DFT results

crystal & case & method & remark & result \\
\hline
Cl_O in low-density a-InGaZnO$_{4}$ (5.53 g/cm³) & average over sites & r2SCAN + transition-state theory & a learned potential made the glass; not checked against measurements; a lower hop is often missed; one hop doesn't show how mobile it is & log10 Γ for the lowest-barrier hop of Cl to another site, Γ in s⁻¹, q = +1, 100 °C 0.7; log10 Γ for the lowest-barrier hop of Cl to another site, Γ in s⁻¹, q = +1, 250 °C 4.2; log10 Γ for the lowest-barrier hop of Cl to another site, Γ in s⁻¹, q = +1, 400 °C 6.2 \\
the reaction HCOOH* → CHOH* + O* on Ru(0001) precovered with 2.0 CH2CHCHCH2 per nm² & 1.02 nm² cell & r2SCAN+rVV10//rev-vdW-DF2 & not checked against measurements; an adsorbed state may be short-lived & ΔE$_{rxn}$ (species adsorbed separately) -0.51 eV \\
gallium dangling bond back-bonded to three N atoms with an Cl atom added, near the interface of SiO$_{2}$ on the polar faces of GaN & Ga-face GaN(0001)/SiO$_{2}$, interface no. 1, 0.6 Å on the GaN side & HISS & one site in one model; a lower structure may be missing; the passivant also bonds to other atoms; the passivant doesn't stay bonded at the defect; the defect moves or rebonds away from this site; the same calculation in HSE06 missed its lab check & thermodynamic charge transition level ε(+2/0) referenced to the GaN valence band maximum 0.26 eV \\
hydroxylated MgO(111) surface (13.1 bridging OH per nm²) after substitution of 13.1 OH per nm² with Br & reaction OH(surface) + HBr(g) → Br(surface) + H2O(g), A = 0.92 nm² per surface cell & RPBE//r2SCAN+rVV10 & not checked against measurements; a rebuilt layer, which a real surface needn't reach & ΔE$_{r}$ averaged over coverage from 0 to this value 0.18 eV; mean ΔE$_{rxn}$ from 9.8 nm⁻² up to this coverage 0.16 eV \\
amorphous-phase Ga$_{2}$O$_{3}$ & O atom (bonded to 3 Ga; 3.62 Å from the defect) at interstitial H (charge +1; as a hydroxyl; nearest metals Ga at 2.4 Å, Ga at 2.4 Å, Ga at 2.5 Å, Ga at 2.5 Å and Ga at 2.6 Å) & r2SCAN meta-GGA & not checked against measurements; a learned potential made the glass; without the cell's charged background, about 0.2 eV higher per unit of positive charge; with the core hole its sign may differ & initial-state O 1s core-level binding energy shift relative to the O average in the defect-free film 0.35 eV; O 1s binding energy shift in the initial-state approximation, relative to the same atom without the defect 0.16 eV \\
the gas-phase abstraction CrO2Cl2 + CH3 → CrO2Cl + CH3Cl & - & r2SCAN-D4//ωB97X-D3(BJ) & the same calculation in ωB97M-V missed its lab check on transition metals' reaction enthalpies & H(products) − H(reactants) at 298 K -7.2 kJ/mol \\
an antiparallel bilayer of GaSe-type AlS in AbbA AccA stacking & sites lettered from the bottom, anions in capitals & rev-vdW-DF2 & not checked against measurements & ΔE w.r.t. AbbA BaaB stacking 59.06 meV per unit cell; interlayer separation measured between the facing planes of atoms 3.720 angstrom \\
gallium arsenide & $\mathrm{Ti_{Ga}}$, net charge: -1, number of unpaired electrons: 2 & DFT (PBEsol) & from a small supercell, whose images affect the defect strongly; the force constants are rough; sensitive to a small gap between the defect's levels & onsite force constant Φ$_{ii}$ of the titanium atom along any direction 10.9 eV/Å² \\